Simulation summary

[PET-OMat-S (machine-learned potential)] CoNiSc₂Zn₂Zr₂ in I4mm, at 2 GPa: lowest zone-center optical phonon frequency (negative if imaginary) = 82.88 cm⁻¹
[optB86b-vdW] CCdN₂ in R3̄m, +0.75% uniaxial strain along [11-20]: ΔE vs. the undeformed cell = 0.119 meV atom⁻¹, σ (uniaxial, tension positive) = 0.580 GPa
[DFT-HSE06] O₃RuSr in I4/mcm: total magnetic moment per atom = 0.40 μ_B/atom; vs measured: O3RuSr (orthorhombic perovskite, Pnma): saturation moment per atom 0.28 μB
[PET-OMat-S+D3(BJ) (machine-learned potential)] Ga₂STe in P3̄m1, +4.5% shear strain between [1-100] and [0001]: lowest zone-center optical phonon frequency (negative if imaginary) = 15.87 cm⁻¹
[DFT-PBEsol] Rh₂TaW₅ in P4̄m2: near-Fermi-level density of states (DOS, window half-width ≈ 0.2 eV) = 1.099 states/eV per atom, polycrystalline shear modulus in the Voigt-Reuss-Hill approximation = 123.8 GPa, Young's modulus (Voigt–Reuss–Hill average) = 326.3 GPa, elastic constant C11 = 591.4 GPa, elastic constant C12 = 161.5 GPa, elastic constant C13 = 158.8 GPa
[DFT-r2SCAN] HfPdIn in Cmcm: atomic volume = 19.0 A^3/atom
[BLYP+D3(BJ)] SeTe₇Zn₈ in P4̄m2: atomic volume = 27.2 A^3/atom
[HSEsol+SOC] NbRuTa₂ in P4/mmm: lowest zone-center optical phonon frequency (negative if imaginary) = 126.7 cm⁻¹
[DFT-HSE06] In₃Pb in Pm3̄m (remark: doubtful): near-Fermi-level density of states (DOS, window half-width ≈ 0.2 eV) = 0.318 states/eV per atom, average Fermi velocity = 13.41 10⁵ m/s
[r²SCAN+D3(BJ)-ATM] Cd₂Mg₂SSe₅Sn₂ in Cm (remark: doubtful): average electron effective mass = 0.25 m0
[DFT-PBEsol] RuAl4 in P-6m2: ρ_ab (phonon-limited, 300 K) = 7.685 μΩ-cm, 300 K lattice-scattering resistivity along c = 8.464 μΩ-cm, λ_e-ph = 0.413, mean free path of electrons at 300 K = 12.46 nm
[DFT-r2SCAN] CsKLi2ZrSe4 in P2: mass density = 3.527 g/cc, avg. NN distance r_NN = 2.793 angstrom, unit-cell edge length a = 6.338 angstrom, lattice parameter b = 6.305 angstrom, lattice parameter c = 7.520 angstrom, conventional unit cell angle β = 111.7 deg
[PET-OMAD-S (machine-learned potential)] SrPdO3 in C2/m, +2% biaxial strain in the (010) plane: atomic volume = 13.7 A^3/atom
[DFT-r2SCAN] Al₃As₂Ga₃P₄ in P3m1: formation enthalpy = -0.59 eV/atom
[r²SCAN+D3(BJ)] HfS₃Se₃Zr₂ in P1: harmonic average of the effective mass of holes over crystal directions = 0.656 m0, frequency of the highest optical mode at Γ in the computed cell = 308.9 cm⁻¹, alloy formation enthalpy from the P3̄1m parent compounds HfZr₂Se₆ and HfZr₂S₆ = 2.080 meV atom⁻¹
[TM] Cl₂HLa in P6₃/mmc (remark: doubtful: it includes the strain energy of another functional's geometry): formation enthalpy = -1.98 eV/atom
[r²SCAN+D3(BJ)] Br₄O₄Sc₃V in Fmm2, at 6 GPa: unit-cell edge length a = 6.913 angstrom, lattice parameter b = 7.658 angstrom, lattice parameter c = 15.92 angstrom, mass density = 4.488 g/cc, avg. NN distance r_NN = 2.181 angstrom, min. V–1NN distance = 1.957 angstrom
[CHGNet 0.3.0 (machine-learned potential)] CHf₃O₂ in Immm, +2% biaxial strain in the (001) plane, other dimensions held: ΔE vs. the undeformed cell = 11.88 meV atom⁻¹, average in-plane stress (σ_xx + σ_yy)/2 (tensile > 0) = 7.644 GPa
[DFT-PBEsol] Mg3ZnTe4 in P-43m, +1.5% biaxial strain in the (111) plane: lowest zone-center optical phonon frequency (negative if imaginary) = 52.62 cm⁻¹, average ε_∞ = 6.357, polarization-averaged long-wavelength refractive index = 2.521, n_e − n_o = -0.010
[DFT-PBEsol] Co2ZnGe2 in P-3m1: lowest zone-center optical phonon frequency (negative if imaginary) = 135.7 cm⁻¹, ρ_ab (phonon-limited, 300 K) = 15.12 μΩ-cm, 300 K lattice-scattering resistivity along c = 27.90 μΩ-cm, λ_e-ph = 0.332, mean free path of electrons at 300 K = 6.905 nm
[rVV10] S₂Sb₆SeZn₃ in Cm (remark: doubtful: it relaxed to a cell whose proportions differ from the given one's by over 8%): atomic volume = 29.1 A^3/atom
[DFT-r2SCAN] NiRuSc₂ in Fm3̄m: near-Fermi-level density of states (DOS, window half-width ≈ 0.2 eV) = 0.405 states/eV per atom, average Fermi velocity = 4.548 10⁵ m/s, free-carrier plasma energy averaged over all directions = 4.125 eV, orientation-averaged ρλ product = 15.66 10⁻¹⁶ Ω m²
[rVV10] InGaSTe in P1: frequency of the highest optical mode at Γ in the computed cell = 275.4 cm⁻¹
[optB88-vdW] CaCoO₆Pt in P312: atomic volume = 12.2 A^3/atom